DFT results

| formula | theory | remark | log10[k∞(200 °C)/s⁻¹] | log10[k∞(300 °C)/s⁻¹] | log10[k∞(400 °C)/s⁻¹] |
|---|---|---|---|---|---|
| gas-phase reaction GaH2Me → GaH + CH4 | transition-state theory on PBE0-D3(BJ) | not checked against measurements | -15.0 | -10.0 | -6.4 |